formula; space group; functional; remark; result
KAuI2; C2/m; DFT-r2SCAN; doubtful; directionally averaged hole effective mass (harmonic mean) 1.624 mₑ
BeCd3Se2Te2; Fmm2; SG4; -; "directionally averaged hole effective mass (harmonic mean) 0.226 mₑ; modulus of rigidity (Hill average) 18.63 GPa; Young's modulus (Voigt–Reuss–Hill average) 49.80 GPa; ω_max(Γ) of the simulation cell 449.6 1/cm; energy of mixing ΔE_mix (reference states: Be2SeTe and Cd2SeTe, both in space group P-4m2) 14.82 meV/atom; ν_VRH 0.336"
Ba2PdSe; R-3m; WC; -; directionally averaged hole effective mass (harmonic mean) 0.369 mₑ
Li9Bi2Sb; Immm; DFT-PBEsol; doubtful; directionally averaged hole effective mass (harmonic mean) 0.232 mₑ
Al4InNAs4; Imm2; DFT-HSE06; -; "directionally averaged hole effective mass (harmonic mean) 0.349 mₑ; energy of mixing ΔE_mix (reference states: In5NAs4 and Al5NAs4, both in space group Imm2) -22.05 meV/atom"
Ba3SiSeS3O; R3m; DFT-r2SCAN; doubtful: two programs disagree under PBEsol; directionally averaged hole effective mass (harmonic mean) 1.019 mₑ
ordered Mg0.5Cd0.5S0.25Se0.75; P3m1; DFT (LDA); -; directionally averaged hole effective mass (harmonic mean) 0.342 mₑ
In4GaSb5; I-4; mTASK; -; directionally averaged hole effective mass (harmonic mean) 0.045 mₑ
Cd5MgS4Te2; Pmm2; r2SCAN+D3(BJ)-ATM; -; directionally averaged hole effective mass (harmonic mean) 0.360 mₑ
BaCu2SnS2Se2; C2; DFT-PBEsol; -; directionally averaged hole effective mass (harmonic mean) 0.669 mₑ
Cs5AuO2Te; P4/mmm; DFT-PBEsol; doubtful; directionally averaged hole effective mass (harmonic mean) 1.665 mₑ
ordered BeCd0.5Zn0.5TeSe; Pmm2; DFT-PBEsol; -; "directionally averaged hole effective mass (harmonic mean) 0.242 mₑ; modulus of rigidity (Hill average) 28.44 GPa; Young's modulus (Voigt–Reuss–Hill average) 73.45 GPa; ν_VRH 0.291; aggregate compressional wave velocity VP 4.230 km s⁻¹"